DFT results

Within mBEEF, a Pb dopant on a Ga site in La<sub>5</sub>Ru<sub>2</sub>Ga [Fmmm, no. 69] (substituted fraction x = 1/4) is found to have a density of states N(E) averaged over approximately E<sub>F</sub> ± 0.4 eV of 0.852 states/eV per atom.
V<sub>3</sub>Se [Pm-3n, no. 223] was studied in GGA-PBEsol, where its density of states N(E) averaged over approximately E<sub>F</sub> ± 0.4 eV equals 0.611 states/eV per atom, its arithmetic mean of the Voigt and Reuss shear moduli equals 115.5 GPa, its E<sub>Hill</sub> equals 291.3 GPa, its C<sub>11</sub> equals 370.8 GPa, its C<sub>12</sub> equals 118.9 GPa and its C<sub>44</sub> equals 109.1 GPa.
A Si dopant on a Se site (site 3 of 4) in 6R-TaSe<sub>2</sub> [R3m, no. 160] (substituted fraction x = 1/16) was studied in vdW-DF2, where its density of states N(E) averaged over approximately E<sub>F</sub> ± 0.4 eV equals 0.495 states/eV per atom.
Pb substituting for Al (site 4 of 7) in WAl4 [Cm] (1 in 24) was studied in BEEF-vdW, where its density of states N(E) averaged over approximately E<sub>F</sub> ± 0.4 eV equals 0.272 states/eV per atom.
CuInCrS<sub>4</sub> [Imma, no. 74] was studied in r²SCAN, where its density of states N(E) averaged over approximately E<sub>F</sub> ± 0.4 eV equals 0.512 states/eV per atom, its spin polarization P close to the Fermi level equals 47.65 % and its maximum local spin moment equals 2.826 μB.
Within HISS, a neutral vacancy on the In sublattice (site 1 of 2) in CaIn<sub>6</sub>Ga [P4/mmm, no. 123] (supercell size: 32 atoms) is found to have a density of states N(E) averaged over approximately E<sub>F</sub> ± 0.4 eV of 0.393 states/eV per atom.
A Sb dopant on a vanadium site (12-fold site) in V<sub>5</sub>Se<sub>4</sub> [I4/m, no. 87] (substituted fraction x = 1/15) was studied in HSE12s, where its density of states N(E) averaged over approximately E<sub>F</sub> ± 0.4 eV equals 0.322 states/eV per atom.
A neutral vacancy on the In sublattice (9-fold site) in PtIn<sub>5</sub> [I4/mcm, no. 140] (supercell size: 24 atoms) was studied in GGA-PBEsol (remark: doubtful), where its density of states N(E) averaged over approximately E<sub>F</sub> ± 0.4 eV equals 0.351 states/eV per atom.
Within HSE, Mg15Sc [P-6m2] is found to have a density of states N(E) averaged over approximately E<sub>F</sub> ± 0.4 eV of 0.402 states/eV per atom.
Au substituting for Ru in RuCo2Ni [P4/mmm] (25% Au) was studied in N12, where its density of states N(E) averaged over approximately E<sub>F</sub> ± 0.4 eV equals 1.523 states/eV per atom, its spin polarization P close to the Fermi level equals -15.73 %, its net spin magnetization integrated over the cell equals 15.48 μB and its maximum local spin moment equals 1.443 μB.
Within r2SCAN+D3(BJ)-ATM, La3ScZn4 [P4/mmm] is found to have a density of states N(E) averaged over approximately E<sub>F</sub> ± 0.4 eV of 0.933 states/eV per atom.
Ti<sub>4</sub>AuGaC<sub>2</sub> [P-6m2, no. 187] was studied in r2SCAN+SOC (remark: doubtful: the average over energy may be far from the value at the Fermi level itself, and can even change the other way), where its density of states N(E) averaged over approximately E<sub>F</sub> ± 0.4 eV equals 0.535 states/eV per atom.